Calculated properties

Q: What does r2SCAN meta-GGA give for Sr8Al7 [P213]?
A: The g(EF) is 0.18 per eV per atom.

Task: estimate the r2SCAN meta-GGA result for Sc3CrFe8 [R3m].
Answer: g(EF) 0.79 per eV per atom

Q: What does r2SCAN meta-GGA give for SrIr3B2 [P6/mmm]?
A: The g(EF) is 0.16 per eV per atom.

Task: estimate the r2SCAN meta-GGA result for Zr3VFe8 [R3m, #160].
Answer: g(EF) 0.82 per eV per atom

Q: What does r2SCAN+U give for Mn15SnO24 [R-3, #148]?
A: The g(EF) is 0.098 per eV per atom.

Task: estimate the r2SCAN meta-GGA result for BaPdSnGe2 [I4mm, #107].
Answer: g(EF) 0.35 per eV per atom

Q: What does r2SCAN meta-GGA give for Pr2Ni2In [P4/mbm, #127]?
A: The g(EF) is 0.65 per eV per atom.

Task: estimate the r2SCAN+U result for LiTi2O4 [P2/m, #10].
Answer: g(EF) 0.064 per eV per atom

Q: What does r2SCAN meta-GGA give for Sc6FeCo [I4/mmm, #139]?
A: The g(EF) is 0.63 per eV per atom.

Q: What does r2SCAN meta-GGA give for La2NiPt3Al4 [P-4m2, #115]?
A: The g(EF) is 0.74 per eV per atom.

Task: estimate the r2SCAN meta-GGA result for Ti3Nb [P63/mmc].
Answer: g(EF) 1.66 per eV per atom

Task: estimate the r2SCAN meta-GGA result for La3Au [Pnma, #62].
Answer: g(EF) 0.91 per eV per atom

Task: estimate the r2SCAN meta-GGA result for Ca5YMg6 [Immm].
Answer: g(EF) 0.76 per eV per atom

Task: estimate the r2SCAN meta-GGA result for Pd3AgAu12 [P4/mmm, #123].
Answer: g(EF) 0.35 per eV per atom

Q: What does r2SCAN meta-GGA give for BaPd2Ga2 [I4/mmm, #139]?
A: The g(EF) is 0.52 per eV per atom.

Task: estimate the r2SCAN meta-GGA result for Sc4Si3 [I-43d, #220].
Answer: g(EF) 0.13 per eV per atom

Q: What does r2SCAN meta-GGA give for Mg8Rh2Ag [Cmmm, #65]?
A: The g(EF) is 0.45 per eV per atom.

Q: What does r2SCAN meta-GGA give for Mg2IrAl [P63/mmc, #194]?
A: The g(EF) is 0.58 per eV per atom.

Q: What does r2SCAN meta-GGA give for Dy5Tl3 [P63/mcm]?
A: The g(EF) is 1.07 per eV per atom.

Q: What does r2SCAN+rVV10 give for Ag3Ge4Te8 [C2/m, #12]?
A: The g(EF) is 0.46 per eV per atom.

Task: estimate the r2SCAN meta-GGA result for Ru4RhPt [C2/m].
Answer: g(EF) 0.92 per eV per atom

Q: What does r2SCAN meta-GGA give for Ba3Sc2NbO9 [P-3m1, #164]?
A: The g(EF) is 0.29 per eV per atom.

Q: What does r2SCAN meta-GGA give for ScTiP [P4/nmm, #129]?
A: The g(EF) is 0.65 per eV per atom.

Task: estimate the r2SCAN meta-GGA result for antiperovskite Y3TlC.
Answer: g(EF) 0.055 per eV per atom